Calculated properties

N on O's site in amorphous In-Ga-Zn oxide (In:Ga:Zn = 4:1:1)
functional: HISS
remark: a learned potential made the glass; not checked against measurements, and a related check on crystals missed; the sites that gave a value needn't be typical
standard deviation over sites of the reaction energy of filling the O vacancy (from ½N2, charge +2 when empty and -1 when filled, Fermi level at the conduction band minimum): 0.56 eV

substitutional Cl at the O site in a-InGaZnO with In:Ga:Zn = 3:1:1
functional: HSE06
remark: a learned potential made the glass; not checked against measurements
standard deviation over sites of the reaction energy of filling the O vacancy (from ½Cl2, charge 0 when empty and +1 when filled, Fermi level at the conduction band minimum): 0.62 eV
standard deviation over sites of the reaction energy of filling the O vacancy (from ½Cl2, charge +2 when empty and +1 when filled, Fermi level at the conduction band minimum): 0.57 eV

one N atom replacing one O atom in a-InGaZnO4 at a reduced density of 4.75 g/cm³
functional: HSE06
remark: a learned potential made the glass; not checked against measurements, and a related check on crystals missed; the sites that gave a value needn't be typical
standard deviation over sites of the reaction energy of filling the O vacancy (from ½N2, charge +2 when empty and -1 when filled, Fermi level at the conduction band minimum): 0.59 eV

substitutional N on the O site in amorphous In-Zn-O (In:Zn = 5:1)
functional: HSE06 (relaxed in HSE06)
remark: a learned potential made the glass; not checked against measurements, and a related check on crystals missed; the sites that gave a value needn't be typical
standard deviation over sites of the reaction energy of filling the O vacancy (from ½N2, charge +2 when empty and -1 when filled, Fermi level at the conduction band minimum): 0.54 eV
standard deviation over sites of the reaction energy of filling the O vacancy (from ½N2, charge 0 when empty and -1 when filled, Fermi level at the conduction band minimum): 0.74 eV

substitutional F on the O site in amorphous Ga-Zn-O (Ga:Zn = 1:5)
functional: HISS
remark: a learned potential made the glass; not checked against measurements
standard deviation over sites of the reaction energy of filling the O vacancy (from ½F2, charge 0 when empty and +1 when filled, Fermi level at the conduction band minimum): 0.24 eV
standard deviation over sites of the reaction energy of filling the O vacancy (from ½F2, charge +2 when empty and +1 when filled, Fermi level at the conduction band minimum): 0.55 eV

substitutional N at the O site in a-InGaZnO with In:Ga:Zn = 4:2:3
functional: HSE06 (relaxed in HSE06)
remark: a learned potential made the glass; not checked against measurements, and a related check on crystals missed; the sites that gave a value needn't be typical
standard deviation over sites of the reaction energy of filling the O vacancy (from ½N2, charge +2 when empty and -1 when filled, Fermi level at the conduction band minimum): 0.80 eV